Calculated properties

Hf2NbIn [P4/mmm]
functional: r2SCAN+rVV10
volume: 21 Å³/atom

CoPd3Si8 [Pm-3m, No. 221]
functional: r2SCAN
volume: 15 Å³/atom

ordered In0.5Al0.5N [P21, No. 4]
functional: r2SCAN
volume: 13 Å³/atom

LiYb2Cl5 [C2/c, No. 15]
functional: r2SCAN+rVV10
volume: 21 Å³/atom

TiRhCu2 [P4mm]
functional: r2SCAN+rVV10
volume: 13 Å³/atom

K2MgS2 [Ibam, No. 72]
functional: r2SCAN
volume: 28 Å³/atom

InGa3Nb12O36 [Cm, No. 8]
functional: r2SCANh
volume: 12 Å³/atom

Zr3Ga [Pm-3m, No. 221]
functional: r2SCAN
volume: 20 Å³/atom

U2Re [C2/m, No. 12], spin polarization neglected
functional: r2SCAN
volume: 18 Å³/atom

CuPdTe4 [P2/m, No. 10]
functional: r2SCAN+rVV10
volume: 24 Å³/atom

FeAlB [Pmma]
functional: r2SCAN
volume: 10 Å³/atom

PbCu2S2 [Pnma, No. 62]
functional: r2SCAN+rVV10
volume: 18 Å³/atom

La3Co2Ga3 [Cmcm, No. 63]
functional: r2SCAN
volume: 22 Å³/atom

Ca(SH)Br [P63mc, No. 186], spin polarization neglected
functional: r2SCAN+rVV10
volume: 24 Å³/atom

ordered HgTe0.75Se0.25 [P-43m, No. 215]
functional: r2SCAN+rVV10
volume: 33 Å³/atom

Sb2Te2S [Pnma, No. 62]
functional: r2SCAN+rVV10
volume: 30 Å³/atom